Relaxed structures from a DFT study of Pt on Al's site in Ga7AlAs8 (F-43m)

They can include metastable forms and reference structures, such as a clean host or a free molecule. Learned potentials proposed many of the starting structures, and made any amorphous part.

A periodic cell (Al3As32Ga28Pt, charge -1, net moment 2 μB), relaxed in HSE06:
64
Lattice="0 11.3396 0 -11.3396 0 0 0 0 11.3396" pbc="T T T"
Ga -8.498 2.838 0
Ga -2.843 2.838 0
Ga -5.673 5.663 0.001
Ga -8.497 8.494 0.001
As -7.083 1.418 1.419
As -1.415 1.423 1.416
As -9.918 4.253 1.419
As -4.251 4.258 1.432
As -7.077 7.085 1.432
As -1.393 7.097 1.393
As -9.913 9.922 1.415
As -4.238 9.942 1.391
Ga -2.834 0.007 2.833
Ga -0.001 2.84 2.843
Ga -2.824 5.713 2.822
Ga -11.328 8.502 2.833
Ga -5.623 8.512 2.822
Ga -8.496 11.334 2.843
Ga -5.688 2.863 2.865
Ga -8.473 5.648 2.865
As -9.934 1.402 4.249
As -4.211 7.125 4.208
As -1.393 9.943 4.239
As -4.256 1.424 4.256
As -7.07 4.266 4.334
As -1.434 4.259 4.251
As -9.912 7.079 4.256
As -7.077 9.901 4.252
Pt -5.609 5.726 5.611
Ga -2.825 8.512 5.621
Ga -8.507 2.829 5.652
Ga -2.867 2.864 5.688
Ga -0.001 5.663 5.671
Ga -8.472 8.468 5.688
Al -11.337 11.338 5.664
Ga -5.673 11.335 5.671
As -7.088 1.42 7.087
As -1.421 1.418 7.082
As -9.915 4.247 7.087
As -4.337 4.265 7.074
As -7.071 6.998 7.073
As -1.433 7.084 7.075
As -9.918 9.915 7.082
As -4.252 9.903 7.075
Ga -5.655 2.827 8.508
Ga 0 2.837 8.497
Ga -2.865 5.649 8.472
Ga -8.509 5.681 8.508
Ga -5.687 8.47 8.472
Ga -0.002 8.492 8.495
Ga -8.499 11.335 8.497
Ga -2.843 11.334 8.496
As -9.919 1.417 9.919
As -4.25 1.401 9.933
As -7.088 4.249 9.915
As -1.42 4.252 9.917
As -9.934 7.086 9.934
As -4.258 7.079 9.912
As -7.083 9.916 9.917
As -1.415 9.92 9.912
Ga -11.338 -0.001 11.336
Al -11.337 5.671 11.336
Ga -2.834 8.501 11.327
Al -5.664 11.338 11.336

A periodic cell (Al3As32Ga28Pt, charge -2, net moment 1 μB), relaxed in HSE06:
64
Lattice="0 11.3396 0 -11.3396 0 0 0 0 11.3396" pbc="T T T"
Al -11.338 5.672 0.003
Ga -8.501 8.495 -0.001
Al -5.662 11.338 0.003
As -7.072 1.43 1.42
As -1.414 1.421 1.417
As -9.904 4.264 1.421
As -4.249 4.26 1.429
As -7.076 7.087 1.429
As -1.406 7.087 1.39
As -9.915 9.922 1.417
As -4.248 9.929 1.39
Ga -8.495 0.006 2.834
Ga -11.33 2.842 2.834
Ga -2.84 5.725 2.844
Ga -5.61 8.496 2.845
Ga -0.003 8.501 2.824
Ga -2.834 11.332 2.823
Ga -5.681 2.872 2.885
Ga -8.458 5.652 2.888
As -9.928 1.409 4.249
As -1.427 4.249 4.246
As -7.087 9.909 4.246
As -1.406 9.93 4.241
As -4.239 1.409 4.252
As -7.028 4.302 4.346
As -9.923 7.097 4.253
As -4.272 7.063 4.25
Ga -8.484 2.85 5.635
Ga -2.852 8.484 5.605
Ga -2.814 2.813 5.702
Pt -5.621 5.717 5.728
Ga 0 5.664 5.666
Ga -8.521 8.523 5.704
Ga -5.673 11.335 5.666
Al 0.001 11.337 5.655
As -4.271 4.199 7.027
As -7.136 7.066 7.031
As -7.085 1.425 7.088
As -1.389 1.39 7.092
As -9.91 4.251 7.086
As -1.437 7.081 7.075
As -9.947 9.947 7.092
As -4.255 9.9 7.075
Ga -2.868 5.61 8.449
Ga -8.5 0.004 8.499
Ga -11.331 2.837 8.499
Ga -5.616 2.834 8.485
Ga -8.503 5.721 8.486
Ga -5.727 8.472 8.451
Ga -0.007 8.494 8.498
Ga -2.842 11.33 8.498
As -9.912 1.424 9.928
As -4.248 1.391 9.94
As -7.08 4.257 9.886
As -1.412 4.251 9.922
As -9.946 7.089 9.942
As -4.263 7.074 9.88
As -7.086 9.925 9.924
As -1.42 9.916 9.916
Ga -11.337 -0.001 11.336
Ga -2.841 2.835 11.338
Ga -8.483 2.852 11.334
Ga -5.67 5.666 11.329
Ga -2.844 8.491 11.317

A periodic cell (Al3As32Ga28Pt, charge -3), relaxed in HSE06:
64
Lattice="0 11.3396 0 -11.3396 0 0 0 0 11.3396" pbc="T T T"
Ga -2.842 2.84 0.003
Al -0.001 5.675 0
Ga -8.495 8.494 0.002
Al -5.66 11.335 0
As -7.09 1.404 1.39
As -1.422 1.415 1.422
As -9.932 4.245 1.391
As -4.255 4.253 1.438
As -7.083 7.081 1.44
As -1.405 7.082 1.405
As -9.92 9.913 1.422
As -4.252 9.931 1.405
Ga -2.848 0.003 2.847
Ga -0.004 2.841 2.842
Ga -11.334 8.488 2.846
Ga -8.495 11.333 2.841
Ga -5.735 2.855 2.851
Ga -8.481 5.6 2.852
Ga -2.867 5.736 2.866
Ga -5.6 8.47 2.866
As -9.94 1.396 4.247
As -4.257 1.442 4.257
As -7.047 4.288 4.275
As -1.439 4.253 4.255
As -4.298 7.038 4.297
As -9.895 7.079 4.256
As -7.083 9.896 4.255
As -1.405 9.931 4.251
Ga -8.468 2.868 5.588
Ga -2.866 8.47 5.598
Ga -2.852 2.855 5.736
Pt -5.665 5.669 5.663
Ga 0.001 5.669 5.667
Ga -8.48 8.482 5.736
Ga -5.667 11.336 5.667
Al -0.001 11.335 5.659
As -4.277 4.289 7.047
As -7.046 7.057 7.046
As -1.391 1.404 7.089
As -7.071 1.455 7.069
As -9.881 4.266 7.07
As -1.44 7.082 7.082
As -9.932 9.945 7.089
As -4.254 9.896 7.083
Ga -8.483 0.022 8.482
Ga -11.314 2.853 8.482
Ga -5.59 2.867 8.467
Ga -2.852 5.6 8.48
Ga -8.468 5.746 8.467
Ga -5.736 8.482 8.48
Ga -0.003 8.494 8.495
Ga -2.842 11.334 8.495
As -9.916 1.421 9.915
As -4.249 1.397 9.939
As -1.392 4.245 9.932
As -7.07 4.265 9.88
As -9.939 7.088 9.939
As -4.256 7.079 9.894
As -7.09 9.944 9.931
As -1.424 9.912 9.919
Ga -8.483 2.853 11.313
Ga -5.668 5.669 11.338
Ga -2.847 8.488 11.334
Ga 0.001 11.337 11.337

A periodic cell (Al3As32Ga28Pt, charge +3), relaxed in HSE06:
64
Lattice="0 11.3396 0 -11.3396 0 0 0 0 11.3396" pbc="T T T"
Ga -11.332 0.008 0.005
Ga -2.821 2.836 0
Ga -5.664 5.676 0.005
Al -0.007 5.704 0.017
Ga -8.504 8.519 0
Ga -2.819 8.521 0.017
Al -5.636 11.333 0.017
As -7.093 1.426 1.411
As -1.412 1.419 1.423
As -9.914 4.247 1.411
As -4.247 4.26 1.409
As -7.08 7.093 1.409
As -9.921 9.928 1.423
As -1.441 7.093 1.451
As -4.246 9.898 1.451
Ga -8.506 0.018 2.826
Ga -11.321 2.834 2.826
Ga -5.607 2.82 2.808
Ga -8.52 5.733 2.808
Ga -0.007 8.519 2.83
Ga -2.821 11.333 2.831
Ga -2.833 5.619 2.853
Ga -5.72 8.506 2.853
As -7.075 4.265 4.238
As -9.913 1.426 4.258
As -4.245 1.407 4.254
As -1.383 4.261 4.258
As -9.933 7.095 4.254
As -1.44 9.9 4.26
As -7.079 9.957 4.258
As -4.317 7.022 4.367
Ga -2.792 2.823 5.606
Ga -8.517 8.548 5.606
Ga -5.663 0.02 5.681
Ga -8.51 2.83 5.708
Pt -5.718 5.621 5.711
Ga -11.32 5.677 5.681
Al -0.006 11.334 5.651
Ga -2.818 8.521 5.761
As -7.075 1.425 7.09
As -1.405 1.431 7.105
As -9.915 4.265 7.09
As -4.219 4.293 7.058
As -7.048 7.12 7.058
As -1.383 7.092 7.105
As -9.909 9.935 7.104
As -4.247 9.956 7.105
Ga -8.497 0.022 8.514
Ga -2.816 0.027 8.525
Ga -11.318 2.843 8.514
Ga -5.695 2.846 8.512
Ga -8.494 5.645 8.512
Ga -2.794 5.739 8.536
Ga -11.313 8.524 8.525
Ga -5.601 8.545 8.536
As -9.921 1.418 9.934
As -4.252 1.437 9.921
As -1.405 4.246 9.927
As -7.072 4.268 9.929
As -9.903 7.088 9.921
As -4.247 7.093 9.947
As -7.094 9.935 9.927
As -1.41 9.929 9.932
Ga -8.497 2.843 11.327

A periodic cell (Al3As32Ga28Pt, net moment 3 μB), relaxed in HSE06:
64
Lattice="0 11.3396 0 -11.3396 0 0 0 0 11.3396" pbc="T T T"
Al -0.005 5.679 0.003
Ga -2.829 8.506 0
Al -5.657 11.33 0.003
As -7.087 1.414 1.405
As -1.414 1.42 1.416
As -9.921 4.249 1.404
As -4.249 4.253 1.415
As -7.082 7.087 1.414
As -1.422 7.085 1.421
As -9.916 9.922 1.416
As -4.251 9.914 1.42
Ga -8.5 0.004 2.835
Ga -11.332 2.836 2.834
Ga -5.661 2.834 2.828
Ga -8.502 5.676 2.827
Ga -2.846 5.672 2.845
Ga -5.664 8.489 2.845
Ga -0.001 8.506 2.829
Ga -2.83 11.334 2.829
As -4.247 1.415 4.247
As -7.08 4.257 4.241
As -1.415 4.255 4.249
As -9.92 7.089 4.247
As -7.08 9.921 4.249
As -9.927 1.41 4.253
As -4.284 7.052 4.285
As -1.422 9.914 4.251
Ga -5.668 0.004 5.666
Ga -8.498 2.838 5.655
Ga -2.829 2.835 5.66
Pt -5.689 5.647 5.685
Ga -11.333 5.668 5.665
Ga -8.5 8.507 5.66
Ga -2.845 8.491 5.665
Al -0.005 11.33 5.657
As -7.081 1.427 7.08
As -1.407 1.415 7.086
As -9.909 4.255 7.079
As -4.243 4.259 7.078
As -7.077 7.093 7.077
As -1.413 7.086 7.08
As -9.921 9.928 7.087
As -4.25 9.923 7.079
Ga -8.497 0.009 8.497
Ga -2.834 0.004 8.5
Ga -11.327 2.838 8.496
Ga -5.657 2.839 8.496
Ga -8.496 5.678 8.495
Ga -2.828 5.677 8.501
Ga -11.332 8.501 8.501
Ga -5.659 8.508 8.5
As -9.921 1.415 9.92
As -4.254 1.411 9.924
As -1.407 4.248 9.92
As -7.079 4.256 9.908
As -9.924 7.081 9.924
As -4.248 7.088 9.921
As -7.087 9.928 9.92
As -1.415 9.921 9.915
Ga -8.496 2.839 11.325
Ga -2.834 2.834 11.332
Ga -5.667 5.668 11.334
Ga -8.502 8.502 11.333
Ga 0.001 11.337 11.338

A periodic cell (Al3As32Ga28Pt, charge +2, net moment 1 μB), relaxed in DD-RSH-CAM:
64
Lattice="0 11.3396 0 -11.3396 0 0 0 0 11.3396" pbc="T T T"
Al -0.003 5.695 0.001
Ga -2.821 8.517 0.004
Al -5.644 11.334 0.001
As -7.086 1.417 1.41
As -1.414 1.417 1.412
As -9.921 4.251 1.41
As -4.247 4.259 1.407
As -7.079 7.091 1.407
As -1.415 7.089 1.414
As -9.921 9.925 1.412
As -4.249 9.923 1.414
Ga -8.506 0.008 2.826
Ga -11.331 2.833 2.825
Ga -5.622 2.834 2.821
Ga -8.504 5.715 2.821
Ga -2.825 5.658 2.825
Ga -5.679 8.512 2.825
Ga -0.004 8.517 2.82
Ga -2.822 11.334 2.821
As -9.927 1.412 4.249
As -4.25 1.404 4.249
As -1.406 4.26 4.245
As -9.934 7.088 4.248
As -7.079 9.931 4.244
As -1.416 9.922 4.248
As -7.081 4.257 4.283
As -4.284 7.053 4.284
Ga -2.825 2.838 5.619
Ga -8.501 8.513 5.619
Al -0.003 11.334 5.644
Ga -5.673 0.003 5.671
Ga -8.517 2.82 5.689
Ga -11.334 5.667 5.672
Pt -5.687 5.65 5.68
Ga -2.826 8.513 5.678
As -7.085 1.413 7.084
As -1.414 1.419 7.083
As -9.925 4.252 7.083
As -4.289 4.263 7.078
As -7.075 7.049 7.078
As -1.408 7.093 7.077
As -9.919 9.924 7.085
As -4.246 9.931 7.078
Ga -8.502 0.004 8.501
Ga -2.826 0.009 8.505
Ga -11.335 2.836 8.502
Ga -5.691 2.822 8.517
Ga -8.517 5.647 8.516
Ga -2.823 5.719 8.503
Ga -11.33 8.511 8.504
Ga -5.619 8.515 8.503
As -9.923 1.415 9.92
As -4.25 1.413 9.923
As -7.086 4.253 9.925
As -1.414 4.252 9.919
As -9.924 7.089 9.923
As -4.249 7.089 9.934
As -7.086 9.924 9.918
As -1.413 9.924 9.919
Ga -11.334 0.004 11.334
Ga -8.503 2.835 11.333
Ga -2.827 2.833 11.33
Ga -5.672 5.666 11.334
Ga -8.505 8.512 11.331

A periodic cell (Al3As32Ga28Pt, charge +1), relaxed in DD-RSH-CAM:
64
Lattice="0 11.3396 0 -11.3396 0 0 0 0 11.3396" pbc="T T T"
Ga -8.512 2.823 0.016
Ga -5.677 5.658 -0.001
As -7.077 1.429 1.439
As -1.413 1.424 1.412
As -9.905 4.259 1.438
As -4.241 4.27 1.42
As -7.065 7.094 1.419
As -1.383 7.099 1.384
As -9.914 9.924 1.411
As -4.237 9.952 1.385
Ga -2.821 0.002 2.823
Ga -11.338 2.837 2.84
Ga -2.802 5.703 2.801
Ga -11.332 8.514 2.823
Ga -5.633 8.532 2.801
Ga -8.499 11.336 2.84
Ga -5.628 2.87 2.865
Ga -8.466 5.708 2.864
As -1.424 4.27 4.242
As -4.221 7.113 4.204
As -7.065 9.911 4.243
As -1.389 9.946 4.239
As -9.924 1.411 4.25
As -4.255 1.401 4.255
As -9.934 7.081 4.256
As -7.07 4.266 4.384
Ga -2.871 2.873 5.631
Pt -5.609 5.728 5.617
Ga -8.462 8.464 5.632
Ga -2.812 8.523 5.629
Al -11.333 0.003 5.654
Ga -8.527 2.811 5.704
Ga -0.001 5.658 5.676
Ga -5.678 11.335 5.677
As -7.099 1.396 7.098
As -1.439 1.431 7.074
As -9.941 4.237 7.098
As -4.397 4.258 7.083
As -7.079 6.937 7.084
As -1.424 7.092 7.064
As -9.905 9.898 7.073
As -4.244 9.911 7.064
Ga -5.709 2.801 8.537
Ga -0.015 2.825 8.507
Ga -8.538 5.627 8.539
Ga -2.867 5.707 8.467
Ga -5.63 8.467 8.466
Ga 0.001 8.498 8.495
Ga -8.509 11.321 8.507
Ga -2.838 11.336 8.496
As -9.924 1.41 9.921
As -4.248 1.406 9.927
As -7.102 4.235 9.945
As -1.438 4.26 9.903
As -9.931 7.089 9.928
As -4.254 7.082 9.936
As -7.076 9.897 9.903
As -1.411 9.924 9.911
Ga -11.337 0 11.337
Al -5.657 0.003 11.332
Ga -2.837 2.837 11.336
Al -11.333 5.679 11.333
Ga -8.499 8.499 11.338
Ga -2.82 8.516 11.333

A periodic cell (Al3As32Ga28Pt, net moment 1 μB), relaxed in DD-RSH-CAM:
64
Lattice="0 11.3396 0 -11.3396 0 0 0 0 11.3396" pbc="T T T"
Ga -8.49 2.845 0.003
Ga -2.844 2.84 0.004
Ga -5.675 5.66 0
Ga -8.495 8.492 0.004
As -7.071 1.441 1.436
As -1.413 1.424 1.411
As -9.895 4.264 1.436
As -4.243 4.273 1.434
As -7.062 7.092 1.433
As -1.397 7.09 1.382
As -9.912 9.923 1.41
As -4.246 9.939 1.384
Ga -8.494 0 2.833
Ga -2.829 0 2.816
Ga -11.335 2.842 2.835
Ga -2.814 5.713 2.832
Ga -11.337 8.508 2.815
Ga -5.623 8.521 2.833
Ga -5.641 2.88 2.892
Ga -8.459 5.695 2.89
As -9.932 1.403 4.243
As -1.422 4.257 4.244
As -4.207 7.128 4.237
As -7.078 9.914 4.244
As -1.381 9.955 4.23
As -4.244 1.402 4.255
As -9.936 7.092 4.254
As -7.095 4.245 4.404
Pt -5.626 5.711 5.605
Ga -2.798 8.537 5.629
Al -11.333 0.003 5.663
Ga -8.544 2.793 5.712
Ga -2.829 2.831 5.66
Ga -0.004 5.661 5.67
Ga -8.505 8.506 5.658
Ga -5.674 11.332 5.67
As -4.34 4.22 7.02
As -7.119 6.993 7.019
As -7.091 1.394 7.101
As -1.411 1.408 7.09
As -9.944 4.244 7.102
As -1.425 7.09 7.07
As -9.927 9.925 7.089
As -4.245 9.91 7.069
Ga -2.877 5.67 8.443
Ga -5.665 8.457 8.441
Ga -5.669 2.818 8.503
Ga -0.01 2.828 8.518
Ga -8.52 5.665 8.504
Ga -0.001 8.495 8.503
Ga -8.506 11.326 8.517
Ga -2.841 11.334 8.504
As -9.916 1.418 9.934
As -4.254 1.407 9.932
As -7.084 4.251 9.909
As -1.438 4.263 9.91
As -9.928 7.083 9.932
As -4.265 7.071 9.905
As -7.073 9.896 9.908
As -1.416 9.92 9.915
Al -5.662 0.003 11.336
Al -11.332 5.674 11.336
Ga -2.836 8.5 11.32
Ga -11.338 11.338 11.338

A periodic cell (Al3As32Ga28Pt, charge -1, net moment 2 μB), relaxed in DD-RSH-CAM:
64
Lattice="0 11.3396 0 -11.3396 0 0 0 0 11.3396" pbc="T T T"
Ga -8.498 2.838 -0.001
Ga -2.843 2.839 0.001
Ga -5.673 5.663 0.001
Ga -8.496 8.494 0.001
As -7.08 1.417 1.416
As -1.415 1.423 1.416
As -9.919 4.256 1.416
As -4.251 4.258 1.432
As -7.077 7.085 1.432
As -1.389 7.095 1.389
As -9.913 9.921 1.415
As -4.24 9.945 1.388
Ga -2.835 0.008 2.834
Ga -0.001 2.841 2.843
Ga -2.822 5.713 2.821
Ga -11.327 8.501 2.834
Ga -5.622 8.514 2.821
Ga -8.495 11.334 2.843
Ga -5.688 2.863 2.866
Ga -8.472 5.648 2.865
As -4.21 7.126 4.207
As -1.39 9.946 4.24
As -9.937 1.398 4.252
As -4.256 1.424 4.256
As -7.07 4.266 4.336
As -1.434 4.259 4.251
As -9.912 7.079 4.256
As -7.077 9.901 4.252
Pt -5.609 5.726 5.611
Ga -2.823 8.513 5.62
Ga -8.508 2.827 5.652
Ga -2.868 2.865 5.688
Ga -0.001 5.663 5.671
Ga -8.472 8.467 5.689
Al -11.337 11.338 5.665
Ga -5.673 11.335 5.671
As -7.088 1.421 7.087
As -1.418 1.416 7.079
As -9.915 4.247 7.087
As -4.338 4.265 7.074
As -7.071 6.996 7.073
As -1.433 7.084 7.075
As -9.92 9.918 7.079
As -4.252 9.903 7.075
Ga -5.655 2.826 8.51
Ga 0 2.837 8.497
Ga -2.866 5.649 8.472
Ga -8.511 5.682 8.509
Ga -5.688 8.47 8.471
Ga -0.002 8.492 8.495
Ga -8.498 11.335 8.497
Ga -2.843 11.334 8.495
As -9.919 1.416 9.919
As -4.252 1.398 9.937
As -7.088 4.249 9.915
As -1.417 4.255 9.918
As -9.938 7.083 9.937
As -4.258 7.079 9.911
As -7.08 9.919 9.919
As -1.415 9.92 9.912
Al -11.338 5.67 11.336
Ga -2.834 8.5 11.326
Ga -11.338 11.338 11.336
Al -5.665 11.338 11.337

A periodic cell (Al3As32Ga28Pt, charge -2, net moment 1 μB), relaxed in DD-RSH-CAM:
64
Lattice="0 11.3396 0 -11.3396 0 0 0 0 11.3396" pbc="T T T"
Ga -2.841 2.834 -0.001
Al -11.338 5.669 0.005
Ga -8.502 8.494 0
Al -5.667 11.337 0.005
As -7.071 1.432 1.416
As -1.411 1.421 1.42
As -9.903 4.265 1.417
As -4.246 4.257 1.429
As -7.079 7.089 1.43
As -1.406 7.085 1.386
As -9.915 9.925 1.42
As -4.251 9.929 1.385
Ga -8.491 0.006 2.838
Ga -11.329 2.845 2.838
Ga -2.843 5.725 2.845
Ga -5.611 8.493 2.845
Ga 0 8.495 2.825
Ga -2.839 11.334 2.824
Ga -5.69 2.88 2.885
Ga -8.454 5.645 2.887
As -4.244 1.418 4.249
As -1.431 4.25 4.245
As -4.273 7.062 4.247
As -7.086 9.905 4.246
As -1.403 9.931 4.243
As -9.925 1.411 4.257
As -9.917 7.091 4.25
As -7.017 4.316 4.355
Ga -8.476 2.86 5.636
Ga -2.856 8.479 5.603
Ga -2.809 2.806 5.703
Pt -5.615 5.723 5.739
Ga -0.002 5.664 5.662
Ga -8.53 8.528 5.704
Al -11.338 11.337 5.655
Ga -5.671 11.334 5.663
As -4.266 4.191 7.025
As -7.145 7.073 7.028
As -7.081 1.426 7.082
As -1.381 1.384 7.097
As -9.909 4.257 7.083
As -1.439 7.078 7.073
As -4.258 9.896 7.073
As -9.952 9.954 7.097
Ga -2.873 5.607 8.447
Ga -5.729 8.465 8.45
Ga -8.496 0.009 8.501
Ga -11.327 2.841 8.5
Ga -5.617 2.835 8.484
Ga -8.5 5.72 8.484
Ga -0.011 8.489 8.497
Ga -2.848 11.325 8.497
As -9.911 1.426 9.931
As -4.256 1.389 9.943
As -7.073 4.263 9.883
As -1.41 4.256 9.924
As -9.947 7.08 9.943
As -4.269 7.067 9.879
As -7.081 9.925 9.925
As -1.421 9.915 9.917
Ga -11.337 -0.001 11.336
Ga -8.477 2.859 11.327
Ga -5.671 5.665 11.336
Ga -2.851 8.484 11.31

A periodic cell (Al3As32Ga28Pt, charge -3), relaxed in DD-RSH-CAM:
64
Lattice="0 11.3396 0 -11.3396 0 0 0 0 11.3396" pbc="T T T"
Ga -2.843 2.841 0.003
Al -0.002 5.675 0.002
Ga -8.494 8.493 0.002
Al -5.66 11.333 0.002
As -7.088 1.402 1.387
As -1.423 1.416 1.423
As -9.934 4.248 1.388
As -4.255 4.253 1.439
As -7.083 7.081 1.44
As -1.404 7.08 1.403
As -9.92 9.913 1.422
As -4.255 9.932 1.404
Ga -2.849 0.003 2.848
Ga -0.003 2.842 2.842
Ga -11.334 8.487 2.847
Ga -8.494 11.333 2.842
Ga -5.736 2.854 2.851
Ga -8.482 5.599 2.851
Ga -2.867 5.736 2.866
Ga -5.6 8.47 2.866
As -9.943 1.393 4.251
As -4.257 1.443 4.257
As -7.047 4.288 4.273
As -1.44 4.253 4.255
As -4.298 7.038 4.297
As -9.893 7.079 4.256
As -7.084 9.896 4.255
As -1.404 9.932 4.253
Ga -8.469 2.868 5.585
Ga -2.866 8.47 5.598
Ga -2.852 2.854 5.737
Pt -5.663 5.67 5.662
Ga 0.001 5.669 5.667
Ga -8.481 8.482 5.737
Ga -5.667 11.336 5.667
Al -0.003 11.333 5.659
As -4.276 4.289 7.046
As -7.045 7.058 7.046
As -1.387 1.402 7.087
As -7.07 1.457 7.068
As -9.879 4.266 7.069
As -1.441 7.082 7.083
As -9.934 9.948 7.086
As -4.254 9.895 7.084
Ga -8.482 0.023 8.481
Ga -11.312 2.854 8.481
Ga -5.588 2.867 8.467
Ga -2.852 5.599 8.481
Ga -8.469 5.749 8.468
Ga -5.737 8.483 8.481
Ga -0.002 8.493 8.494
Ga -2.843 11.334 8.494
As -9.915 1.421 9.914
As -4.252 1.393 9.943
As -1.388 4.248 9.934
As -7.07 4.266 9.878
As -9.943 7.084 9.942
As -4.256 7.079 9.893
As -7.087 9.947 9.933
As -1.424 9.912 9.918
Ga -8.482 2.854 11.311
Ga -5.668 5.669 11.337
Ga -2.848 8.487 11.334
Ga 0.001 11.337 11.337

A periodic cell (Al3As32Ga28Pt, charge +3), relaxed in DD-RSH-CAM:
64
Lattice="0 11.3396 0 -11.3396 0 0 0 0 11.3396" pbc="T T T"
Ga -11.332 0.007 0.005
Ga -2.822 2.837 0.001
Ga -5.664 5.676 0.005
Al -0.008 5.705 0.018
Ga -8.503 8.518 0.001
Ga -2.82 8.519 0.016
Al -5.634 11.332 0.018
As -7.091 1.423 1.407
As -1.412 1.419 1.423
As -9.917 4.249 1.406
As -4.247 4.261 1.411
As -7.079 7.093 1.411
As -9.921 9.927 1.423
As -4.249 9.898 1.45
As -1.441 7.091 1.45
Ga -8.505 0.018 2.826
Ga -11.322 2.835 2.826
Ga -5.608 2.819 2.808
Ga -8.521 5.732 2.808
Ga -0.007 8.518 2.831
Ga -2.822 11.333 2.831
Ga -2.838 5.624 2.859
Ga -5.716 8.501 2.859
As -7.075 4.265 4.238
As -9.918 1.422 4.26
As -4.245 1.407 4.255
As -1.382 4.263 4.257
As -9.933 7.095 4.255
As -1.439 9.901 4.261
As -7.077 9.957 4.257
As -4.322 7.017 4.379
Ga -2.79 2.823 5.607
Ga -8.517 8.55 5.607
Al -0.008 11.332 5.649
Ga -5.663 0.021 5.682
Ga -8.51 2.83 5.706
Pt -5.722 5.617 5.712
Ga -11.319 5.677 5.682
Ga -2.82 8.52 5.76
As -7.074 1.428 7.09
As -1.4 1.427 7.103
As -9.913 4.266 7.09
As -4.217 4.297 7.052
As -7.043 7.122 7.052
As -1.383 7.092 7.105
As -9.912 9.94 7.102
As -4.248 9.957 7.105
Ga -8.495 0.023 8.513
Ga -2.817 0.027 8.525
Ga -11.316 2.844 8.514
Ga -5.691 2.85 8.508
Ga -8.491 5.649 8.508
Ga -2.794 5.738 8.536
Ga -11.313 8.523 8.525
Ga -5.603 8.545 8.536
As -9.921 1.418 9.934
As -4.256 1.435 9.924
As -1.401 4.248 9.931
As -7.07 4.27 9.926
As -9.905 7.084 9.924
As -4.248 7.092 9.946
As -7.091 9.939 9.931
As -1.411 9.928 9.931
Ga -8.496 2.844 11.325

A periodic cell (Al3As32Ga28Pt, net moment 3 μB), relaxed in DD-RSH-CAM:
64
Lattice="0 11.3396 0 -11.3396 0 0 0 0 11.3396" pbc="T T T"
Al -0.007 5.679 0.005
Ga -2.83 8.505 0
Al -5.657 11.329 0.005
As -7.085 1.412 1.402
As -1.414 1.42 1.416
As -9.923 4.251 1.401
As -4.248 4.254 1.414
As -7.081 7.087 1.413
As -1.42 7.083 1.419
As -9.916 9.922 1.416
As -4.253 9.915 1.419
Ga -8.5 0.003 2.835
Ga -11.333 2.836 2.834
Ga -5.66 2.833 2.826
Ga -8.503 5.676 2.826
Ga -2.847 5.673 2.847
Ga -5.663 8.488 2.846
Ga -0.001 8.505 2.83
Ga -2.83 11.335 2.829
As -4.247 1.415 4.247
As -7.079 4.257 4.239
As -1.415 4.255 4.249
As -9.92 7.089 4.247
As -7.08 9.921 4.248
As -9.93 1.407 4.256
As -4.288 7.047 4.289
As -1.42 9.916 4.252
Ga -5.668 0.003 5.666
Ga -8.498 2.838 5.654
Ga -2.828 2.834 5.659
Pt -5.691 5.644 5.688
Ga -11.333 5.668 5.666
Ga -8.501 8.508 5.659
Ga -2.846 8.489 5.664
Al -0.006 11.329 5.657
As -7.08 1.428 7.079
As -1.403 1.412 7.084
As -9.908 4.256 7.079
As -4.241 4.26 7.077
As -7.076 7.094 7.076
As -1.413 7.087 7.08
As -9.923 9.932 7.085
As -4.249 9.923 7.079
Ga -8.497 0.01 8.496
Ga -2.834 0.003 8.5
Ga -11.325 2.839 8.496
Ga -5.656 2.84 8.496
Ga -8.496 5.68 8.495
Ga -2.827 5.678 8.502
Ga -11.333 8.501 8.501
Ga -5.658 8.509 8.501
As -9.921 1.415 9.92
As -4.257 1.408 9.928
As -7.079 4.257 9.907
As -1.403 4.251 9.922
As -9.928 7.078 9.928
As -4.249 7.088 9.92
As -7.085 9.931 9.922
As -1.415 9.921 9.915
Ga -8.496 2.839 11.324
Ga -2.834 2.834 11.333
Ga -5.667 5.668 11.334
Ga -8.502 8.502 11.333
Ga 0.001 11.337 11.338

A periodic cell (Al3As32Ga28Pt, net moment 1 μB), relaxed in HSE06:
64
Lattice="0 11.3396 0 -11.3396 0 0 0 0 11.3396" pbc="T T T"
Ga -8.511 2.823 0.01
Ga -2.844 2.836 0
Ga -5.679 5.67 0.004
As -7.081 1.432 1.441
As -1.42 1.424 1.415
As -9.929 4.248 1.415
As -4.25 4.269 1.424
As -7.083 7.095 1.421
As -1.388 7.111 1.384
As -9.916 9.928 1.413
As -4.248 9.953 1.4
Ga -2.838 0.018 2.835
Ga -0.005 2.835 2.84
Ga -8.509 5.681 2.829
Ga -2.803 5.707 2.798
Ga -5.629 8.508 2.814
Ga -0.001 8.523 2.828
Ga -8.501 11.337 2.844
Ga -5.669 2.895 2.876
As -1.429 4.27 4.246
As -9.937 7.085 4.245
As -4.208 7.106 4.203
As -7.068 9.907 4.244
As -1.404 9.952 4.244
As -9.93 1.411 4.252
As -4.268 1.433 4.264
As -7.12 4.319 4.338
Pt -5.622 5.737 5.621
Ga -8.461 8.448 5.642
Ga -2.819 8.507 5.625
Al -11.337 0.004 5.661
Ga -5.679 0 5.675
Ga -8.521 2.838 5.669
Ga -2.882 2.896 5.664
Ga -0.007 5.67 5.674
As -7.089 1.431 7.085
As -1.446 1.433 7.077
As -9.945 4.24 7.092
As -4.344 4.319 7.119
As -7.095 6.936 7.095
As -1.425 7.095 7.079
As -9.898 9.901 7.074
As -4.248 9.907 7.064
Ga -5.675 2.837 8.519
Ga -0.014 2.824 8.506
Ga -8.546 5.63 8.543
Ga -2.834 5.682 8.505
Ga -5.646 8.45 8.46
Ga 0.001 8.506 8.495
Ga -8.494 11.336 8.491
Ga -2.847 11.336 8.496
As -9.921 1.406 9.916
As -4.255 1.411 9.925
As -7.097 4.239 9.943
As -1.419 4.249 9.924
As -9.935 7.097 9.93
As -4.248 7.086 9.936
As -7.078 9.901 9.895
As -1.416 9.929 9.913
Al -5.665 0.004 11.332
Ga -0.001 0.002 11.338
Al -11.337 5.676 11.333
Ga -8.499 8.505 11.334
Ga -2.832 8.524 11.337
